Computed values

HfTiO4 (P21212); r2SCAN; frequency ω of the strongest infrared-active mode: 165 cm-1; intensity of the strongest IR band: 1323 km/mol; ΣI_IR: 10354 km/mol; highest longitudinal-optic (LO) polar mode frequency: 800 cm-1
SnTeSe₄ (P2/m); HSE06+SOC; intrinsic carrier density at room temperature: 2.2e+17 cm⁻³; intrinsic carrier density at 600 K: 5.8e+18 cm⁻³; intrinsic carrier density at 900 K: 2.2e+19 cm⁻³
MgSb₂Te₄ (R3̄m); r2SCAN+rVV10; highest phonon frequency ω_max: 242 cm-1; highest longitudinal-optic mode frequency at the Brillouin zone centre: 242 cm-1; mean phonon frequency: 103 cm-1; Debye temp. (from avg. phonon frequency): 197 K; largest gap in the phonon spectrum: 0 cm-1; zero-point vibrational energy (ZPVE): 19.1 meV/atom
SnAu (Pnma); PBEsol+SOC; high-energy cut-off of the phonon spectrum: 19 meV